compound, space group, functional, result
Ir4PuB4, "P42/n, No. 86", r2SCAN, electronic density of states N(EF) with SO coupling 0.37 per eV per atom
Ga2SbS4, "P4/nnc, No. 126", r2SCAN, K0 26 GPa
Ba5SrZn6, Cmmm, r2SCAN, modulus of rigidity 16.1 GPa; E 39.2 GPa; lateral contraction ratio ν 0.22; crystallographic density Dx 4.87 g cm⁻³; K 23.5 GPa; universal elastic anisotropy index 0.10
MgAg2SiS4, "I-4, No. 82", r2SCAN, "mh (∥ ab) 1.2 m₀; c-axis hole mass mh,c 2.7 m₀"